First-principles data

When VIn15 in Fmm2, orthorhombic (middle pair) is calculated with r²SCAN (remark: doubtful: the cell, or its vacuum, may be too small for this result), the pair binding energy (negative = bound) is -0.218 eV.

We ran r2SCAN+rVV10 on Hf2Pt8AlNi5 in C2/m, monoclinic (dopants close together) (remark: doubtful: it includes the strain energy of another functional's geometry) and found that its pair binding energy (negative = bound) is 0.217 eV.

When Mg5SbZn3S9 in P1 (middle pair) is calculated with HSE (remark: doubtful: the cell, or its vacuum, may be too small for this result), the pair binding energy (negative = bound) is -0.281 eV.

We ran TM on Ti4Si2CdSb5 in Amm2, orthorhombic (middle pair) (remark: doubtful: it includes the strain energy of another functional's geometry) and found that its pair binding energy (negative = bound) is 0.266 eV.

When CdGa6N2P5 in C2, monoclinic (distant dopant pair) is calculated with optPBE-vdW (remark: doubtful: it includes the strain energy of another functional's geometry), the pair binding energy (negative = bound) is -0.141 eV.

We ran HSE on Ga8As5SeSb2 in C2 (far pair) (remark: doubtful: it includes the strain energy of another functional's geometry) and found that its pair binding energy (negative = bound) is -0.050 eV.

We ran GGA-PBEsol on Ag9Ga2Sn16 in I4mm, tetragonal (middle pair) (remark: doubtful) and found that its pair binding energy (negative = bound) is -0.028 eV.

When Ca3Ta3WN7Cl in Cm, monoclinic (middle pair) is calculated with HSE (remark: doubtful: it includes the strain energy of another functional's geometry), the pair binding energy (negative = bound) is -3.901 eV.

When Mg7AlPt4 in Imma, orthorhombic (distant dopant pair) is calculated with HSE (remark: doubtful: it includes the strain energy of another functional's geometry), the pair binding energy (negative = bound) is 0.075 eV.

We ran PET-OMat-S (machine-learned potential) on Ga8Al4As2BiSb9 in P3m1, trigonal (middle pair) and found that its pair binding energy (negative = bound) is -0.103 eV.

We ran OFR2 on Cd9Se3Te5S in P31m, trigonal (middle pair) (remark: doubtful: it includes the strain energy of another functional's geometry) and found that its pair binding energy (negative = bound) is -0.016 eV.

When W2Ni5Pt in P-4m2 (far pair) is calculated with EAM (force field), the pair binding energy (negative = bound) is 0.018 eV.

When Ir14PtAl3 in Pm, monoclinic (distant dopant pair) is calculated with HSE (remark: doubtful: it includes the strain energy of another functional's geometry), the pair binding energy (negative = bound) is 0.113 eV.

When Sc2Mo2Cr7Co in Cmm2 (close pair) is calculated with HSEsol (remark: doubtful: it includes the strain energy of another functional's geometry), the pair binding energy (negative = bound) is -0.268 eV.

We ran r²SCAN on Ti7VMo4Co4 in Fd-3m, cubic (distant dopant pair) (remark: doubtful) and found that its pair binding energy (negative = bound) is 0.186 eV.

When YMg7C8N16 in P2/m (far pair) is calculated with LDA (remark: doubtful: it includes the strain energy of another functional's geometry), the pair binding energy (negative = bound) is -0.038 eV.